compound  space group  system  functional  remark  result
F adsorbed on clean Ru(0001), coverage 15.9 nm⁻²  -  0.76 nm² supercell  r2SCAN+rVV10  from a provisional projection  average per-bond ICOHP of a 3-fold ruthenium-coordinated fluorine adatom at an fcc site (F–Ru bonds) -1.52 eV; F–Ru bond order ⟨ICOBI⟩ for added F with 3-fold Ru coordination in an fcc hollow 0.16
bare Cu(111)  -  band of the bend of NH bonded to C and two Cu (the highest in wavenumber of 4 such; one mode per cell) at the reacting site after the step aniline → NHPh* + H* (aniline dissociates at a bond to H), 0.9 nm² cell  rev-vdW-DF2  not checked against measurements; the product may have lower forms  per-cell infrared absorption intensity for light polarized normal to the surface 9.5 km/mol
bixbyite In2O3  -  Zn_{In}-V_{O} complex, charge +1, on the In site with 6 O at 2.13 to 2.23 Å, atom: In with 5 O at 2.09 to 2.15 Å, 2.4 Å from the defect  HSE06 ΔSCF on r2SCAN geometries  such values missed their lab check, which had only other elements  In 3d binding energy shift with respect to the corresponding site in the pristine bulk 0.88 eV; In 3d core-level shift with respect to the site-averaged pristine bulk value 0.83 eV
aqueous [Pt(OH)4(H2O)2]  -  octahedral, singlet  ωB97M-V/SMD//B3LYP-D4 with no outer waters  -  HOMO level -9.927 eV; E_LUMO (possibly a diffuse state) 0.267 eV; Gibbs energy of solvation in a continuum solvent -150.3 kJ/mol; electric dipole moment 5.08 D
(2×1)-reconstructed Si(001) slab with the remaining surface sites capped by H atoms  -  reaction SiH2Br2(g) → SiH2Br* + Br* (dissociative adsorption) at the two atoms of one dimer (bare Si and bare Si), cell area 2.36 nm²  r2SCAN+rVV10  this method missed its lab check on barriers  barrier height ΔE‡ referenced to the adsorbed reactant state 0.02 eV; relative energy of the TS (separated reactants = 0) -0.48 eV; E_a,rev 2.12 eV; overall kinetic barrier (largest E_later − E_earlier over all pairs of states) 0.02 eV
reduced-density amorphous InGaZnO4 (ρ = 5.24 g cm⁻³)  -  interstitial H (charge 0; as H on metal; nearest metals Zn at 1.8 Å, In at 2.4 Å, Zn at 2.6 Å, In at 2.7 Å and Zn at 2.8 Å)  DFT-r2SCAN  not checked against measurements; a learned potential made the glass; the structure isn't a minimum in HSE06; this form is never the stable one in HSE06  standard deviation σ of the entire In, Ga and H hyperfine pattern in ESR 18.5 mT; overall ESR hyperfine broadening from In, Ga and H nuclei (standard deviation σ, single dominant nucleus excluded) 11.2 mT; spin participation ratio (as a fraction of a cell of about 170 atoms) 0.037
clean W(110)  -  reaction OctSH → C8H17S* + H* (OctSH = 1-octanethiol), surface cell area 1.48 nm²  r2SCAN+rVV10  crowded by its periodic images  partial charge of the reacting S atom at the transition state from Bader analysis -0.39 e; partial charge of the reacting H atom at the transition state from Bader analysis -0.06 e
Si(OEt)4 adsorbed on Si0.5Ge0.5(100)-(2×1), with one Cl on each dimer atom  -  molecular adsorption, coverage 0.82 nm⁻²  r2SCAN+rVV10  one random arrangement of the alloy  net atoms-in-molecules (Bader) charge on the adsorbate 0.01 e; vacuum level shift ΔE_vac due to adsorption -0.16 eV
w-AlN  -  Be_{Al}-V_{Al} complex, total magnetic moment 1 μB for q = +1 and 0 μB for q = 0, metastable configuration at q = +1  HISS  the same atoms are lower as another defect; may be a broken-symmetry spin state; the spin is unsure; such values missed their lab check  photon energy of vertical emission on electron capture at charge +1, if radiative 4.32 eV; vertical photoionization energy for hole emission from charge state +1 2.30 eV
amorphous In3GaZn2O8 with an amorphous Al2O3 overlayer  -  O atom (bonded to 1 Sn at 2.11 Å and 2 In at 2.15 to 2.22 Å; bonded to the added Sn; 6.7 Å into the amorphous In3GaZn2O8 from the interface) at Sn on In's site with added H (charge +2; 7.1 Å into the amorphous In3GaZn2O8 from the interface) in a stack  r2SCAN ΔSCF on HSE06 geometries  atoms' shifts narrowly missed their lab check; one small model of the interface  E_B(O 1s, with defect) − E_B(O 1s, same atom without defect) 1.04 eV
an O vacancy with added N near the interface of amorphous Al2O3 on amorphous InGaZnO4  -  2.5 Å into the amorphous InGaZnO4 from interface 2  DFT-HSE06  one site in one model  total spin magnetization in charge state +2 1 Bohr magnetons; shortest bond length of the N atom, to O, charge state +2 1.329 Å; IAO charge of the N atom, charge state +2 -0.26 e; maximum Hirshfeld spin moment on a single atom (N), charge state +2 0.64 Bohr magnetons
zinc blende GaP  F-43m, #216  V_{P}-H_{i} complex, global-minimum configuration found for each charge state  DD-r2SCAN  not checked against measurements  lowest diagonal component of the elastic dipole tensor in its principal axes, for charge state +2 and a Fermi level at the valence band edge (positive if it swells the crystal) 4.4 eV; middle of the three eigenvalues of the elastic dipole P, charge state q = +2, Fermi level pinned at the VBM, P > 0 for expansion 6.2 eV; largest elastic dipole eigenvalue at charge +2, Fermi energy at the valence-band maximum (positive if the lattice expands) 6.2 eV
bilayer of α-In2Se3 (fourfold side down) on α-In2Se3 (fourfold side up) in AcBbA AbBcA stacking  -  strain: -4% biaxial, stacking order: bottom → top, anions: uppercase  r2SCAN+rVV10  not checked against measurements; a layer's own planes slip at some shifts, so it may keep its form only by symmetry  bilayer energy minus that of the AcBbA BcCaB stacking order 75.41 meV per unit cell; interlayer distance between facing atomic planes 3.858 Å
freestanding HfO2 membrane with (111) faces and 8 cation layers, derived from the polar oIII polymorph (Pca2_1)  -  c as the polar axis, uptake of 4 H2O per surface plus transfer of 1 H⁺ from the positive to the negative surface, cell area 45 Å²  r2SCAN+rVV10  not checked against measurements  effective coordination number (ECN) in cation layer 1, counting from the positively polarised face 6.8; effective coordination number (ECN) in cation layer 2, counting from the positively polarised face 6.8; effective coordination number (ECN) in cation layer 3, counting from the positively polarised face 6.8; effective coordination number (ECN) in cation layer 4, counting from the positively polarised face 6.8; effective coordination number (ECN) in cation layer 5, counting from the positively polarised face 6.8; effective coordination number (ECN) in cation layer 6, counting from the positively polarised face 6.8
the reaction (MeCp)* → cyclo[C(CH2)CHCHCHCH]* + H* on Ir(111)  -  -  RPBE//rev-vdW-DF2  not checked against measurements  ΔE_r (each adsorbed species calculated separately) -0.32 eV
breaking of the germanium–germanium bond in GeH2(GeH3)-GeH3 (a molecular model of germanium) by the OH⁻ anion with the N(CH3)4⁺ cation in water  -  3 more waters included explicitly, 1 mol dm⁻³ etchant with its components already associated, proceeds directly with no adduct  PBE0-D3(BJ)/SMD//B3LYP-D4  this method missed its lab check; no saddle was found, so a constrained structure stands in for it  G(TS1) − G(separated reactants) for Ge–O formation, Ge–Ge cleavage and H transfer at 25 °C 92.6 kJ/mol